| Crystal | Space group | Theory | Result |
|---|---|---|---|
| Ti4ON | I41md | r2SCAN | energy of formation -1.70 eV/atom |
| CePd2Si2 | No. 139 | r2SCAN | shear modulus 60.0 GPa; Young's modulus 155 GPa; Poisson ratio 0.30; density 7.66 g/cm³; hydrostatic bulk modulus 125 GPa; universal anisotropy index 0.27 |
| VRh$_{6}$Sn | P4/mmm | r2SCAN | permittivity at 633 nm (ε1) -17; permittivity at 633 nm (ε2) 54 |
| FrLiSO4 | No. 62 | r2SCAN | electrons per atom (filled shells, S 3p) 1.2; band centre from the valence band top (filled shells, S 3p) -5.95 eV; electrons per atom (filled shells, O 2p) 5.0; band centre from the valence band top (filled shells, O 2p) -2.56 eV |
| Na2PbUBr8 | P2/m | r²SCAN+U | nearest neighbours (U–Br) 2.78 Å; nearest neighbours (Na–Br) 2.85 Å; nearest neighbours (Pb–Br) 2.92 Å |
| Mg2PN3 | Cmc21 | r2SCAN | mean electron mass 0.41 m_e |
| MgHfPt2 | Cmcm | r2SCAN | nearest neighbours (Hf–Pt) 2.76 Å; nearest neighbours (Mg–Pt) 2.80 Å |
| RbCmTe$_{4}$ | P4/nbm | HSE06 | calculated least direct gap 0.98 eV; calculated band gap with spin-orbit coupling 0.73 eV |
| Sc$_{4}$MgRhGa$_{2}$ | R$\bar{3}$m | r2SCAN | field gradient Vzz (Ga) 1.48 ×10²¹ V/m²; field gradient's asymmetry (Ga) 0.00; quadrupole coupling size (Ga) 6.13 MHz; highest NQR line (Ga) 3.07 MHz |
| BiScS$_{2}$ | R$\bar{3}$m | r2SCAN | field gradient Vzz (Bi) 74.9 ×10²¹ V/m²; field gradient's asymmetry (Bi) 0.00; quadrupole coupling size (Bi) 765 MHz; highest NQR line (Bi) 127 MHz; field gradient Vzz (Sc) -0.48 ×10²¹ V/m²; field gradient's asymmetry (Sc) 0.00 |
| Y5Bi | Cmmm | r2SCAN | mean Bader basin volume (Y) 26.7 Å³; mean Bader basin volume (Bi) 47.0 Å³ |
| Sc$_{3}$Mg$_{2}$Cu$_{2}$ | Cmmm | r2SCAN | log moment slope with log volume 1.53; hydrostatic bulk modulus 60.2 GPa |
| Cs$_{2}$Ac$_{2}$PaS$_{6}$ | C2/m | r²SCAN+rVV10 | electron mass (at 19° from the normal to the bc plane) 1.8 m_e; electron mass (along b) 3.1 m_e; electron mass (at 19° from c) 3.6 m_e |
| LaUO$_{4}$ | R$\bar{3}$m | r²SCAN+U | distance to the next valence band of its spin 1.46 eV |
| Y$_{2}$Ni$_{2}$Ge | C2/c | r2SCAN | interband ε2 (3 eV) 11; interband ε2 (5 eV) 7.5 |
| Sr$_{3}$B$_{2}$S$_{6}$ | C2/c | GW (G₀W₀@r²SCAN) | calculated least direct gap 4.22 eV; quasiparticle weight at valence top 0.79; quasiparticle weight at conduction bottom 0.81; calculated band gap with spin-orbit coupling 4.20 eV; calculated least direct gap with spin-orbit coupling 4.22 eV |